Calculated properties

| compound | symmetry | method | result |
|---|---|---|---|
| cubic LiRh<sub>2</sub>As | Fm-3m, cubic | BLYP | DOS within ~0.2 eV of E<sub>F</sub> 0.658 states/eV per atom; average band velocity magnitude at E<sub>F</sub> 2.080 10⁵ m/s |
| Ag2In2SeS3 | C2 | DFT (PBE) | cell volume per atom 26.1 Å^3/atom |